fcc Cu Σ11 (113)[1-10] symmetric tilt grain boundary containing Mo solute (one solute atom per 0.85 nm²) was studied in r²SCAN (remark: not checked against measurements), where its energy change on moving the solute from a substitutional site in bulk Cu to its most stable site on either fracture surface equals -0.22 eV.
Within r²SCAN, S at the Cu(111)/TaN(0001) coincidence interface with N-terminated WC-type TaN (one solute atom per 0.66 nm², matched at 4:3 surface cells, rotated by 30°, TaN strained by -0.6% and -0.6%) (remark: not checked against measurements; an idealized interface, with no sites tried inside the TaN; the fracture surfaces are metastable; the host has moments that may be an artifact) is found to have a ΔE_seg^s, bulk Cu substitutional site → Cu fracture surface (negative if segregation is favored) of -2.22 eV.
S at the Cu/TiN coincidence phase boundary with (111) planes facing each other and Ti-terminated TiN (one solute atom per 0.66 nm², matched at 4:3 surface cells, rotated by 30°, TiN strained by -2.4% and -2.4%) was studied in r²SCAN (remark: not checked against measurements; an idealized interface, with no sites tried inside the TiN; the conductor would break within itself first), where its E_seg^FS, solute from a bulk substitutional site in Cu to the TiN fracture surface (negative = binding) equals -4.32 eV.